Simulation summary

rhombohedral GaAl3BN5 (space group R3m), keeping the InAl3BN5 lattice / HSE06 / average nearest-neighbor distance: 1.834 Å / average distance from the Ga site to its 4 nearest neighbors: 1.954 Å
orthorhombic MgSnPSb (space group I2_12_12_1), keeping the MgSnPAs lattice / HSE06 / average nearest-neighbor distance: 2.523 Å / average distance from the Sb site to its 4 nearest neighbors: 2.697 Å
cubic LaHg2Cd (space group Fm-3m), keeping the LaHg2Tl lattice / PBEsol / average nearest-neighbor distance: 3.216 Å / average distance from the Cd site to its 8 nearest neighbors: 3.216 Å
hexagonal AuH (space group P6_3mc) / PBEsol (remark: doubtful) / average nearest-neighbor distance: 1.881 Å
monoclinic LuHO2 (space group P2_1/m), keeping the DyHO2 lattice / PBEsol / average nearest-neighbor distance: 1.608 Å / average distance from the Lu site to its 7 nearest neighbors: 2.318 Å
monoclinic Ca4Bi4O8IBr3 (space group Cm), biaxially strained by -1.5% in the (010) plane, cell otherwise fixed / r2SCAN / average nearest-neighbor distance: 2.471 Å / shortest center-to-vertex distance in the Ca coordination polyhedron: 2.309 Å / largest Ca–ligand distance in the first coordination shell: 2.327 Å
monoclinic Hf2Co3Ni4 (space group C2/m), biaxially strained by -2.4% in the (010) plane, cell otherwise fixed / r2SCAN / average nearest-neighbor distance: 2.376 Å / shortest center-to-vertex distance in the Ni coordination polyhedron: 2.327 Å / largest Ni–ligand distance in the first coordination shell: 2.744 Å
Sr2NCl (space group R-3m), on the lattice of Ca2NCl / r2SCAN / average nearest-neighbor distance: 2.587 Å / average distance from the Sr site to its 3 nearest neighbors: 2.484 Å
trigonal Sr2SH2 (space group P-3m1), shear strain of +4.5% between the [1-100] and [0001] directions / HSE06 / average nearest-neighbor distance: 2.601 Å / shortest center-to-vertex distance in the S coordination polyhedron: 2.948 Å / largest S–ligand distance in the first coordination shell: 3.015 Å
monoclinic Os3Pd4 (space group C2/m), keeping the Fe3Pd4 lattice / r2SCAN / average nearest-neighbor distance: 2.610 Å / average distance from the Os site to its 12 nearest neighbors: 2.691 Å
rhombohedral ordered Mg0.8Zn0.2S (space group R3m), keeping the Mg4ZnSe5 lattice / PBEsol / average nearest-neighbor distance: 2.521 Å / average distance from the S site to its 4 nearest neighbors: 2.545 Å
cubic BaSiO3 (space group Pm-3m), keeping the SrSiO3 lattice / HSE06 / average nearest-neighbor distance: 1.978 Å / average distance from the Ba site to its 12 nearest neighbors: 2.583 Å
rhombohedral Hg4CdSe2Te3 (space group R3m), keeping the Hg4ZnSe2Te3 lattice / r2SCAN / average nearest-neighbor distance: 2.726 Å / average distance from the Cd site to its 4 nearest neighbors: 2.715 Å
cubic TiTaNbCo (space group F-43m), keeping the TiTaMoCo lattice / r2SCAN / average nearest-neighbor distance: 2.678 Å / average distance from the Nb site to its 8 nearest neighbors: 2.678 Å
Cs2UO4 (space group Cmmm), +3% uniaxial strain along [100], other dimensions held / HSE06 / average nearest-neighbor distance: 2.307 Å / shortest center-to-vertex distance in the Cs coordination polyhedron: 3.029 Å / largest Cs–ligand distance in the first coordination shell: 3.135 Å
NiGe2 (space group Cmce), +2% biaxial strain in the (010) plane, other dimensions held / r2SCAN / average nearest-neighbor distance: 2.516 Å / shortest center-to-vertex distance in the Ge coordination polyhedron: 2.512 Å / largest Ge–ligand distance in the first coordination shell: 3.117 Å
tetragonal Sc3ZrNi2 (space group P4/mmm), keeping the Sc3ZrPd2 lattice / r2SCAN / average nearest-neighbor distance: 2.884 Å / average distance from the Ni site to its 13 nearest neighbors: 2.980 Å
orthorhombic NiFe3O6 (space group Cmmm) / r2SCAN (remark: not the ground state) / average nearest-neighbor distance: 1.870 Å
rock-salt ScN (space group Fm-3m), +1.5% biaxial strain in the (110) plane, other dimensions held / HSE06 / average nearest-neighbor distance: 2.261 Å / shortest center-to-vertex distance in the N coordination polyhedron: 2.261 Å / largest N–ligand distance in the first coordination shell: 2.278 Å
tetragonal V4GaPb (space group P4/mmm), keeping the V4GaGe lattice / r2SCAN / average nearest-neighbor distance: 2.546 Å / average distance from the Pb site to its 10 nearest neighbors: 2.744 Å
orthorhombic Co2PtIr2Al3 (space group Pmm2), keeping the Co2PtNi2Al3 lattice / PBEsol / average nearest-neighbor distance: 2.406 Å / average distance from the Ir site to its 12 nearest neighbors: 2.605 Å
hexagonal ScTi3N4 (space group P6_3/mmc), keeping the YTi3N4 lattice / PBEsol / average nearest-neighbor distance: 2.152 Å / average distance from the Sc site to its 6 nearest neighbors: 2.267 Å
rhombohedral Tl2O (space group R-3m), +1.5% strain along the [11-20] axis, no transverse cell relaxation / r2SCAN+D3(BJ) / average nearest-neighbor distance: 2.527 Å / shortest center-to-vertex distance in the Tl coordination polyhedron: 2.527 Å / largest Tl–ligand distance in the first coordination shell: 2.550 Å
rhombohedral Ga2SeTe2 (space group R3m), keeping the Sb2SeTe2 lattice / r2SCAN+rVV10 / average nearest-neighbor distance: 2.781 Å / average distance from the Ga site to its 6 nearest neighbors: 2.871 Å
hexagonal La2O3 (space group P-3m1), biaxially strained by +2% in the (11-20) plane, cell otherwise fixed / PBEsol / average nearest-neighbor distance: 2.442 Å / shortest center-to-vertex distance in the O coordination polyhedron: 2.370 Å / largest O–ligand distance in the first coordination shell: 2.775 Å
triclinic C4H5NO4S (space group P-1), biaxially strained by +2% in the (100) plane, cell otherwise fixed / r2SCAN+D3(BJ) / average nearest-neighbor distance: 1.205 Å / shortest center-to-vertex distance in the H coordination polyhedron: 1.048 Å / largest H–ligand distance in the first coordination shell: 1.093 Å
Sn3TeS3Se2 (space group P3m1), on the lattice of Pt3TeS3Se2 / r2SCAN+D3(BJ) / average nearest-neighbor distance: 2.588 Å / average distance from the Sn site to its 6 nearest neighbors: 2.609 Å
monoclinic Pt2Co3Ni2Al7 (space group P2/m), shear strain of +4.5% between the [010] and [100] directions / PBEsol / average nearest-neighbor distance: 2.445 Å / shortest center-to-vertex distance in the Pt coordination polyhedron: 2.554 Å / largest Pt–ligand distance in the first coordination shell: 2.940 Å
hexagonal GdPdSn (space group P-62m), keeping the GdPdAl lattice / PBEsol / average nearest-neighbor distance: 2.783 Å / average distance from the Sn site to its 12 nearest neighbors: 3.033 Å
orthorhombic Rh5Cu3 (space group Cmmm), keeping the Pt5Cu3 lattice / r2SCAN / average nearest-neighbor distance: 2.676 Å / average distance from the Rh site to its 12 nearest neighbors: 2.706 Å
monoclinic ordered Ga0.4Sc0.6N (space group C2/m), keeping the Ga2Al3N5 lattice / HSE06 / average nearest-neighbor distance: 2.020 Å / average distance from the Sc site to its 6 nearest neighbors: 2.069 Å
rhombohedral V5Al2C3 (space group R-3m), shear strain of +3% between the [1-100] and [11-20] directions / r2SCAN / average nearest-neighbor distance: 2.142 Å / shortest center-to-vertex distance in the V coordination polyhedron: 1.976 Å / largest V–ligand distance in the first coordination shell: 2.095 Å